First-principles data

When silicon doped with 1.5×10¹³ cm⁻³ of gallium at a strain of +0.42% is calculated with VASP (r²SCAN) (remark: the next with an even envelope), the splitting ΔE to the next level is 31.0 meV.

We ran VASP (PBEsol) on Zn-doped InP (1.1×10¹⁵ cm⁻³) under +0.55% strain (remark: the next with an even envelope) and found that its splitting ΔE to the next level is 22.3 meV.

We ran VASP (r²SCAN) on Zn-doped GaP (1×10¹⁵ cm⁻³) under +0.2% strain (remark: the next with an even envelope) and found that its splitting ΔE to the next level is 11.0 meV.

When InP subjected to +0.58% strain with Cd impurities at a density of 1×10¹³ cm⁻³ is calculated with VASP (r²SCAN) (remark: the next with an even envelope), the splitting ΔE to the next level is 27.3 meV.

When Si doped with 9×10¹⁴ cm⁻³ B under +0.36% strain is calculated with VASP (PBEsol) (remark: the next with an even envelope), the splitting ΔE to the next level is 24.2 meV.

We ran VASP (r²SCAN) on InP with 5×10¹³ cm⁻³ Mg at +0.6% strain (remark: the next with an even envelope) and found that its splitting ΔE to the next level is 23.6 meV.

We ran effective-mass theory with HSE06 parameters and dopant level on GaP with 1×10¹³ cm⁻³ Mg at +0.6% strain (remark: the next with an even envelope) and found that its splitting ΔE to the next level is 32.6 meV.

We ran effective-mass theory with HSE06 parameters and dopant level on Be-doped GaP (6×10¹⁵ cm⁻³) under +0.6% strain (remark: the next with an even envelope) and found that its splitting ΔE to the next level is 33.5 meV.

We ran VASP (r²SCAN) on cadmium-doped GaP (doping level 1×10¹⁷/cm³, strain +0.32%) (remark: the next with an even envelope) and found that its splitting ΔE to the next level is 17.9 meV.